First-principles data

bixbyite indium oxide [Ia3̄], Re replacing In (Re_In), indium site having 6 oxygen neighbours, mean distance 2.19 Å, excess of spin-up over spin-down worth 0 μB at charge +4 and 1 μB at charge +3 / r2SCAN (remark: the host also self-traps holes; such energies were too low in their lab check) / vertical excitation energy from the VBM to the defect level, initial charge state +4 0.86 eV
InAl₃As₄ [P4̄3m], Re replacing In (Re_In), ordered phase of the alloy / r²SCAN with HSE06 band edges (remark: a further charge may be stable) / highest stable defect charge state 2 e / lowest stable charge state -1 e
α-quartz SiO2 [P3221], Hg on Si's site, charge +1, spin 3/2, about C1 symmetry, nucleus: O with 1 Si at 1.69 Å and 1 Hg at 1.98 Å, 2.99 Å from the atom with the most spin / HSE06 (remark: a lower, rearranged state exists; the ground state is unsure) / integrated p spin density inside the atomic PAW sphere 0.604 electrons
wurtzite AlN [P63mc], O on N's site next to S on N's site, charge +1, spin 1/2, about C1 symmetry, nucleus: N with 4 Al at 1.86 to 1.89 Å, 3.29 Å from the atom with the most spin / PBEsol on HSE06 geometries (remark: this charge is never the stable one) / a_iso(¹⁴N) 28.9 MHz / axial part b of the ¹⁴N hyperfine interaction (A∥ = a_iso + 2b) 2.41 MHz / ¹⁴N nuclear quadrupole coupling constant -0.17 MHz / net spin within the atom's Voronoi cell 0.061 electrons
Ge,Ce-codoped polar orthorhombic Hf₀.₅Zr₀.₅O₂ (Pca2₁) with 6.25% Ge and 6.25% Ce on the cation sites, no applied stress, one quasirandom Hf₁₄Zr₁₄Ge₂Ce₂O₆₄ supercell, single-domain homogeneous reversal, Pbcm-mediated, O crossing from one side of the cation planes to the other / HSE06 on r²SCAN+rVV10 geometries (remark: not checked against measurements) / polarization switching barrier 181.5 meV per formula unit
gaseous trimethylphosphine (PMe3), P atom (bonded to 3 C), isolated molecule / CCSD(T) with a fixed core hole on r²SCAN+rVV10 geometries / XPS chemical shift of P 2p3/2 vs. P bonded to 3 H in PH₃(g) -1.15 eV
clean Ru(0001) surface, band of the rock of CH3 bonded to O (2 modes per cell) at the reacting site before the step OMe* → O* + CH3* (earlier: OMe is adsorbed alone), cell covering 1.0 square nanometres / PBEsol (remark: not checked against measurements) / out-of-plane IR intensity per cell 0.0 km/mol
reaction Ir(C2H4)2(acac)(g) → Ir(s) + C2H4(g) + 5/2 C2H2(g) + 2 CO(g) + 3 H2(g), acac: acetylacetonate / RPBE//rev-vdW-DF2 (remark: this method missed its lab check, putting depositions too far uphill) / electronic contribution to the reaction energy 7.53 eV / reaction Gibbs energy at 200 °C with all gaseous species at partial pressures of 1 bar 1.23 eV / reaction Gibbs energy at 300 °C with all gaseous species at partial pressures of 1 bar 0.13 eV / reaction Gibbs energy at 400 °C with all gaseous species at partial pressures of 1 bar -0.97 eV
AlH(CH₃) adsorbed on the Cl-precovered (5.9 nm⁻²), Al/Rh-terminated RhAl(110) surface, 1.01 nm² of surface per periodic cell / RPBE//rev-vdW-DF2 (remark: the same calculation in rev-vdW-DF2 missed its lab check on clean surfaces) / formation energy with respect to solid Al and gas-phase CH₄ -0.79 eV
amorphous indium-zinc oxide (5:1 In:Zn), In atom (bonded to 5 O; 3.52 Å from the defect) at an O vacancy holding two H (charge +2; as one H on metal and a hydroxyl; the missing O was bonded to 3 In; nearest metals In at 2.0 Å, In at 2.3 Å, In at 2.7 Å, Zn at 2.8 Å and In at 3.5 Å) / r2SCAN (remark: not checked against measurements; a learned potential made the glass; without the cell's charged background, about 0.2 eV higher per unit of positive charge; with the core hole its sign may differ) / initial-state ΔBE(In 1s) vs. the In mean in the defect-free film 0.05 eV / In 1s BE shift (initial state only, same atom, defective minus pristine) 0.07 eV
an O vacancy near the interface of SiO2 on Si(110), 2.6 Å into the amorphous SiO2 from interface 1, total charge 0, reaction: Si-Si + a free H atom → Si• + H-Si, or a bridge of H / HISS + transition-state theory with a kT/h prefactor (remark: one path at one site in one model; not checked against measurements) / lg(k_f/s⁻¹), ZPE-corrected, at 125 °C -11.3 / lg(k_f/s⁻¹), ZPE-corrected, at 400 °C -1.2 / base-10 logarithm of the reverse rate constant (s⁻¹) including zero-point energy at 125 °C -24.3 / base-10 logarithm of the reverse rate constant (s⁻¹) including zero-point energy at 400 °C -8.9
a regular O atom near the interface of Si4O5N2 on Si(001), 0.2 Å into the Si from interface 1, total charge +1, reaction: H in a bond of the channel → H on the interface's O / r²SCAN + transition-state theory with a kT/h prefactor (remark: one path at one site in one model; an end point may not be fully relaxed; more than one step, with one saddle converged; not checked against measurements) / base-10 logarithm of the reverse rate constant (s⁻¹) including zero-point energy at 125 °C 1.8 / base-10 logarithm of the reverse rate constant (s⁻¹) including zero-point energy at 400 °C 6.6